DFT (r2SCAN) gives ordered LaIn₀.₅Ga₀.₅O₃ in C2/m, no. 12 (remark: doubtful: the cell and its end members may not have kept one structure) a mixing enthalpy with respect to Imma LaInO₃ and Imma LaGaO₃ of 14.01 meV atom⁻¹.